Simulation summary

r2SCAN-D4/SMD//B3LYP-D4 with no outer waters and a literature proton hydration energy gives the aqueous half-reaction [Pd(OH)4(H2O)2] + 2 e⁻ ⇌ [Pd(OH)4]²⁻ + 2 H2O (remark: the same calculation in ωB97M-V/SMD missed its lab check; the method's mean absolute error on like measurements is 0.26 V) a standard reduction potential E° versus the standard hydrogen electrode of 0.42 V.
r2SCAN-D4/SMD//B3LYP-D4 with no outer waters and a literature proton hydration energy predicts that the aqueous half-reaction [MnF2(H2O)4]⁺ + e⁻ ⇌ [MnF2(H2O)4] (remark: the same calculation in ωB97M-V/SMD missed its lab check; the method's mean absolute error on like measurements is 0.26 V) has a standard reduction potential E° versus the standard hydrogen electrode of 0.13 V.
LC-ωPBE-D3(BJ)/SMD//B3LYP-D4 with no outer waters and a literature proton hydration energy gives the aqueous half-reaction [Pd(OH)3(H2O)3]⁺ + 2 e⁻ ⇌ [Pd(OH)3(H2O)]⁻ + 2 H2O (remark: the same calculation in ωB97M-V/SMD missed its lab check; the method's mean absolute error on like measurements is 0.44 V) a standard reduction potential E° versus the standard hydrogen electrode of 1.26 V.
PBE0-D3(BJ)/SMD//B3LYP-D4 with 12 explicit outer waters predicts that the aqueous half-reaction [SnCl3(H2O)3]⁺ + 2 e⁻ ⇌ [SnCl3]⁻ + 3 H2O (remark: the method's mean absolute error on like measurements is 0.19 V) has a standard reduction potential E° versus the standard hydrogen electrode of 0.24 V.
r2SCAN-D4/SMD//B3LYP-D4 with 12 explicit outer waters gives the aqueous half-reaction [RuF(OH)(H2O)4]²⁺ + H⁺ + e⁻ ⇌ [RuF(H2O)5]²⁺ (remark: the method's mean absolute error on like measurements is 0.30 V) a standard reduction potential E° versus the standard hydrogen electrode of 0.63 V.
r2SCAN-D4/SMD//B3LYP-D4 with no outer waters predicts that the aqueous half-reaction [MoOCl(OH)3(H2O)]⁻ + H⁺ + e⁻ ⇌ [MoCl(OH)4(H2O)]⁻ (remark: the same calculation in ωB97M-V/SMD missed its lab check; the method's mean absolute error on like measurements is 0.26 V) has a standard reduction potential E° versus the standard hydrogen electrode of -0.65 V.
r2SCAN-D4/SMD//B3LYP-D4 with no outer waters and a literature proton hydration energy predicts that the aqueous half-reaction [Ir(NH3)(H2O)5]⁴⁺ + e⁻ ⇌ [Ir(NH3)(H2O)5]³⁺ (remark: the same calculation in ωB97M-V/SMD missed its lab check; the method's mean absolute error on like measurements is 0.26 V) has a standard reduction potential E° versus the standard hydrogen electrode of 2.65 V.
ωB97M-V/SMD//B3LYP-D4 with 12 explicit outer waters predicts that the aqueous half-reaction [MnF(H2O)5]²⁺ + e⁻ ⇌ [MnF(H2O)5]⁺ (remark: the method's mean absolute error on like measurements is 0.19 V) has a standard reduction potential E° versus the standard hydrogen electrode of 1.35 V.
ωB97M-V/C-PCM//B3LYP-D4 with no outer waters and a literature proton hydration energy gives the aqueous half-reaction [Fe(C2H5NO2)(OH)(H2O)4]²⁺ + e⁻ ⇌ [Fe(C2H4NO2)(H2O)4]⁺ + H2O (ligand, in any protonation state: glycinate) (remark: the same calculation in ωB97M-V/SMD missed its lab check) a standard reduction potential E° versus the standard hydrogen electrode of 1.40 V.
ωB97M-V/SMD//B3LYP-D4 with 12 explicit outer waters predicts that the aqueous half-reaction [Sn(C6H4O2)(OH)2(H2O)2] + 2 e⁻ ⇌ [Sn(C6H4O2)(OH)2]²⁻ + 2 H2O (ligand, in any protonation state: catecholate) (remark: the method's mean absolute error on like measurements is 0.19 V) has a standard reduction potential E° versus the standard hydrogen electrode of -0.55 V.
PBE0-D3(BJ)/SMD//B3LYP-D4 with 12 explicit outer waters gives the electrode reaction [AuCl(OH)(H2O)2]⁺ + 2 e⁻ = [AuCl(OH)]⁻ + 2 H2O in water (remark: the method's mean absolute error on like measurements is 0.19 V) a standard reduction potential E° versus the standard hydrogen electrode of 1.17 V.
ωB97M-V/C-PCM//B3LYP-D4 with no outer waters and a literature proton hydration energy gives the aqueous half-reaction [Mn(OH)2(H2O)4]⁺ + e⁻ ⇌ [Mn(OH)2(H2O)3] + H2O (remark: the same calculation in ωB97M-V/SMD missed its lab check) a standard reduction potential E° versus the standard hydrogen electrode of 0.51 V.